First-principles data

When the reaction O-[C4H12NSi]* + Ru(EtCp)(NC4H4) → O-Ru(NC4H4)* + [C4H12NSi]EtCp (Ru(EtCp)(NC4H4) = (ethylcyclopentadienyl)(pyrrolyl)ruthenium) at a full inhibitor layer of bis(dimethylamino)dimethylsilane (bound by SiMe2(NMe2)2 + H* → SiC4H12N* + C2H7N; 2.1 per nm²), less one molecule per cell, on a-SiO2 slab with 4.1 surface OH per nm² (surface cell area 1.45 nm², p = 10 Pa) is calculated with transition-state theory on ωB97M-V//r²SCAN+rVV10 (remark: not checked against measurements; from a constrained structure, not a true saddle; one patch of a glass that a learned potential made; the final products' energy is unknown; the reference layer relaxed to a lower form; the slab has a lower form; with estimated vibrations), the log10 of the net rate per site in s⁻¹, ignoring competing reactions (150 °C) is -50.1, the log10 of the net rate per site in s⁻¹, ignoring competing reactions (250 °C) is -40.9 and the log10 of the net rate per site in s⁻¹, ignoring competing reactions (350 °C) is -34.7.